DFT results

At the the study of a defect (r2SCAN, against HSE06's band edges) level, a Fe_{Al} center in strontium aluminum sulfide Sr2Al2S5 (#63) shows a defect's formation energy in mid-gap, under the growth that favours it of 0.15 eV. At the the study of a defect (r2SCAN, against HSE06's band edges, with one trapped carrier's self-interaction removed) level, a N_{O} center in PbNdMgTaO6 (#146) shows a defect's formation energy in mid-gap, under the growth that favours it of 2.38 eV.